In<sub>2</sub>TeSe (space group P-6m2, No. 187), zinc incorporated on the indium sublattice (next to 1 In and 3 Te), substitution level 1/16
functional: N12
calculated occupied-unoccupied gap: 0.000 eV

GaS (space group C2/m, No. 12), atomically thin sheet, thickness of 2 layers
functional: LDA
ionization energy: 6.02 eV
experiment: GaS (P63/mmc): ionisation energy = 6.5 eV

KNa<sub>2</sub>Ag<sub>3</sub>P<sub>2</sub> (space group R-3m, No. 166), cadmium incorporated on the silver sublattice, substitution level 1/12
functional: HSE06
calculated largest gap near E<sub>F</sub>: 0.978 eV
calculated occupied-unoccupied gap: 0.000 eV

ScGaO<sub>3</sub> (space group P6<sub>3</sub>/mmc, No. 194), (10-10) face, d<sub>slab</sub> = 8.6 Å
functional: PBEsol
avg. NN distance r<sub>NN</sub>: 1.960 Å
distance between the top and bottom atomic planes of the slab: 7.247 Å
shortest interatomic distance d<sub>min</sub>: 1.896 Å